{"compound": "[MoO2F(OH)3]3− in water", "system": "octahedral, doublet", "method": "B3LYP-D4/C-PCM with 12 explicit outer waters", "mean bond length from Mo to F [Å]": 2.185, "mean bond length from Mo to oxo [Å]": 1.796, "mean bond length from Mo to hydroxide [Å]": 2.087, "number of hydrogen bonds donated to the outer waters": 2, "number of hydrogen bonds accepted from the outer waters": 12}